DFT-r2SCAN gives a K atom occupying an Al lattice site (K_Al) in Al3Ni2 (space group #164) (the lowest of the inequivalent sites) a K Bader charge of 0.53 e, a magnetic moment on the K atom of 0 Bohr magnetons, a defect relaxation volume of 16.1 Å3, a d_min(K-Ni) of 2.39 angstrom and a d_min(K-Al) of 2.89 angstrom.

r2SCAN+rVV10 predicts that a Ti atom (in C4H12N2Ti; bonded to 2 N, and to 3 O of the surface) of the adsorbed product of the step O-H* + O-Ti(NMe2)3* → (O)2Ti(NMe2)2* + HNMe2 (earlier: Ti(NMe2)4 binds at O-H and loses NMe2 as HNMe2) on amorphous Ta2O5 with 4.7 OH per nm² (coverage 0.79 per nm²) (remark: one small patch, and a learned potential made the glass; the surface is metastable, as it has a lower form; the product may have lower forms) has a d_min(Ti–N) of 1.88 angstrom, a largest bond length d(Ti–N) of 1.89 angstrom, a shortest Ti–O_surf bond distance of 1.84 angstrom, a d_max(Ti–O) to the surface of 2.30 angstrom and a height along the surface normal, measured from the adsorbate-free slab's topmost heavy atom of -0.9 angstrom.